{"compound": "trisilylamine adsorbed on bare monoclinic HfO2(001)", "system": "intact molecule, surface coverage 0.95 nm^-2", "method": "r2SCAN+rVV10", "remark": "the surface is metastable, as it has a lower form; at best metastable, as a reacted form is lower in r2SCAN+rVV10; a bond of the surface opens", "shortest bond length between an Si atom of the adsorbate and an Hf atom of the surface [angstrom]": 2.94, "shortest bond length between an H atom of the adsorbate and an Hf atom of the surface [angstrom]": 2.03, "shortest bond length between an Si atom of the adsorbate and an O atom of the surface [angstrom]": 1.66, "maximum change in Si–H bond length upon adsorption [angstrom]": 0.146, "maximum change in Si–N bond length upon adsorption [angstrom]": -0.036}